* Ti-site-substituted BaTiO3 in the perovskite structure (3 Sn per 8 f.u.), single quasi-random supercell, zero stress: DFT (LDA) (remark: not checked against measurements) E − 0.625 E(perovskite BaTiO3) − 0.375 E(perovskite BaSnO3) 0.3 meV per formula unit